- pseudomorphic Os film on Re(0001): RPBE (remark: the same calculation in r2SCAN+rVV10 missed its lab check on wetting) wetting energy per atom for monolayer 1 (relative to unstrained bulk metal, negative if wetting is favorable) -0.17 eV, formation energy per atom of monolayer 2 relative to the unstrained bulk metal 0.24 eV, formation energy per atom of monolayer 3 relative to the unstrained bulk metal -0.01 eV, energy per unit area to cover the bare substrate with one monolayer taken from the bulk metal -0.41 J/m^2, mean adatom binding energy in the first ML, gas-phase atom reference (positive = bound) 7.77 eV, overlayer-to-subsurface energy difference per atom, E_sub − E_surf, for the first ML capped by one substrate layer 0.12 eV